Calculated properties

| Formula | System | Method | Remark | Result |
|---|---|---|---|---|
| antipolar Pbca-HfO2 with 6.25% of the host cations replaced by titanium | clamped to the polar phase's (111) plane at +1% biaxial strain, in its own lowest orientation, one quasi-random Hf30Ti2O64 cell | DFT (LDA) | not checked against measurements | film energy relative to the polar orthorhombic phase (Pca2_1) film -10.8 meV per formula unit |
| dissociation of adsorbed C2H2 into adsorbed CHC and H on the Al/Ni-terminated NiAl(110) surface | - | harmonic transition-state theory on RPBE//rev-vdW-DF2 | - | log10(kf/s⁻¹) at 200 °C -1.7; log10(kf/s⁻¹) at 300 °C 1.0; log10(kf/s⁻¹) at 400 °C 2.9; log10 of the reverse reaction rate per site in s⁻¹ at unit coverages and 300 °C 5.0; log10 of the reactive uptake coefficient per gas-surface collision at T = 300 °C -3.7 |
| (2×1)-reconstructed Si(001) with all other surface sites left bare | band of the bend of SnH bonded to three Si (2 modes per cell) at the reacting site before the step Cl* + H* → HCl(g) (at neighbouring atoms of two dimers in one row (Si-Cl and Sn-H)), 2.4 nm² cell | DFT-PBEsol | not checked against measurements | integrated IR absorption intensity per cell, polarised along the surface normal 0.1 km/mol |
| Si(OH)3-NH2 + HF reaction in water (Si–N bond breaking, silicon nitride cluster model) | 3 further explicit waters, etchant at 1 mol/L, associative path | r2SCAN-D4/SMD//B3LYP-D4 | this method missed its lab check; the change with temperature is unreliable; ωB97M-V's Si-N barriers are far below those from measured etch rates | log10(k_Eyring/s⁻¹) per bond at 80 °C with 1 mol/L etchant 10.4 |
| bare α-Al2O3(0001) | reaction Al(acac)3* + 3 H* (on O) → Al vacancy holding 3 H + Al(acac)3(g) at a top Al atom (originally bonded to 3 O), 1.37 nm² cell | r2SCAN+rVV10 | not checked against measurements; a state may be metastable; crowded by its periodic images | etch product desorption energy 4.63 eV |
| reaction Pt(acac)2(g) + H2(g) → Pt(s) + 2 CH3C(O)CHCCH2(g) + 2 H2O(g) | acac: acetylacetonate | r2SCAN+rVV10//rev-vdW-DF2 | this method missed its lab check, putting depositions too far uphill | ΔE_elec of reaction 2.49 eV; reaction free energy ΔG(T = 200 °C, pi = 1 bar for each gas) 0.39 eV; reaction free energy ΔG(T = 300 °C, pi = 1 bar for each gas) -0.03 eV; reaction free energy ΔG(T = 400 °C, pi = 1 bar for each gas) -0.44 eV |
| the aqueous equilibrium C2H4O2 ⇌ C2H3O2⁻ + H⁺ | ligand, in any protonation state: acetate | PBE0-D3(BJ)/SMD//B3LYP-D4 with 12 explicit outer waters | the method's mean absolute error on like measurements is 1.6 log units | pK_a at 25 °C 3.1 |
| reactant complex of the gas-phase reaction Hf(CH3)2Cp2 + Si(O)(OSiH3)2 → Hf(OSi(CH3)(OSiH3)2)(CH3)Cp2 | singlet; second reactant: a molecular model of a silanone, which is an Si=O; surface modeled: silica | r2SCAN-D4//ωB97X-D3(BJ) | not checked against measurements | H(298 K) − ΣH(free reactants, 298 K) -93.2 kJ/mol |
| O-deficient site (V_O) with added N close to the a-Al2O3/a-InGa3Zn2O8 interface | 0.7 Å into the amorphous Al2O3 from interface 1 | hybrid DFT (HSE06) | one site in one model | net spin moment of the cell at charge 0 1 μB; distance from the N atom to its nearest bonded neighbor, Al, in the 0 charge state 1.848 Å; partial charge of the nitrogen atom from intrinsic atomic orbitals, charge state 0 -0.77 e; largest Hirshfeld atomic magnetic moment, on N, in charge state 0 0.72 μB |
| amorphous Ga-Zn oxide (Ga:Zn = 2:1) | Ga atom (bonded to 5 O; to 4 O without the defect; 3.67 Å from the defect) at an O vacancy (charge +2; the missing O was bonded to 3 Ga; nearest metals Ga at 2.2 Å, Ga at 2.2 Å, Ga at 2.8 Å, Ga at 3.3 Å and Zn at 3.4 Å) | DFT (r2SCAN) | such values missed their lab check; a learned potential made the glass; includes a lasting rearrangement of the glass; the sign means little, as η is near 1 | NQCC C_Q for Ga-71 -20.0 MHz; quadrupolar asymmetry 0.92 |
| decomposition of the MoI adsorbate to Mo and I adatoms on molybdenum (110) | - | harmonic transition-state theory on r2SCAN+rVV10//rev-vdW-DF2 | the same calculation in rev-vdW-DF2 missed its lab check on barriers | log10(kf/s⁻¹) at 200 °C 10.3; log10(kf/s⁻¹) at 300 °C 10.6; log10(kf/s⁻¹) at 400 °C 10.8; log10 of the reverse reaction rate per site in s⁻¹ at unit coverages and 300 °C 9.7 |
| e + InF2Cl → Cl + InF2+ + 2e (dissociative ionization, gas phase) | - | ωB97M-V//ωB97X-D3(BJ) | not checked against measurements | thermochemical onset at 0 K 12.61 eV |
| CH3N(CH2)CH2CH2N(CH3)CH3 surface species on a CoSi2(111) slab with silicon termination | - | rev-vdW-DF2 | - | net adsorbate charge (Bader partitioning of the electron density) -0.41 e; adsorbate-induced work function change, one adsorbate per 1.12 nm² -1.85 eV; highest unscaled harmonic adsorbate frequency ω_max 3041 cm⁻¹ |
| O/Cu(100) with 7.9 O atoms nm⁻² adsorbed on the originally clean surface | removal of one surface atom as Cu(g), 1.01 nm² cell | RPBE//r2SCAN+rVV10 | not checked against measurements; an upper bound | E_rem, lowest value among the sites found, any ligands sourced from the surface 2.74 eV |
| bare amorphous InGaZnO4 | F atom (bonded to C; F-C 1.33 Å; one of 3 alike) of intact adsorbed hexafluoroacetylacetone (enol), coverage 0.86 per nm² | HSE06 ΔSCF on r2SCAN+rVV10 geometries | not checked against measurements; one small patch, and a learned potential made the glass; at best metastable, as a reacted form is lower; a bond of the surface opens | ΔEB(F 1s) vs. Hhfac(g) (F bound to C, 1.34 Å from its heavy neighbor) -0.26 eV |
| gas-phase abstraction Ir(EtCp)(chd) + H → Ir(cyclo[C(CH2CH2)CHCHCHCH])(chd) + H2 | chd: 1,3-cyclohexadiene | ωB97X-D3(BJ) | - | Hirshfeld charge q(Ir) in the first product 0.15 e; H–H bond distance (new bond, second product) 0.76 Å; Mayer bond index for the second product's new H-H bond 1.00 |